ωB97X-D3(BJ) gives the transition state of the gas-phase protolysis Ni(Me-amd)2 + N2H4 → Ni(Me-amd)(NH2NH) + HMe-amd (singlet path; HMe-amd: N,N'-dimethylacetamidine, Me-amd: N,N'-dimethylacetamidinate) a Ni-N distance (breaking bond) of 1.93 angstrom, a Mayer bond order of the breaking Ni–N bond of 0.58, a H-N distance (breaking bond) of 1.33 angstrom, a Mayer bond order of the breaking H–N bond of 0.49, a r_Ni–N (forming bond) of 1.89 angstrom and a Mayer bond order (MBO) of the Ni–N bond being formed of 0.75.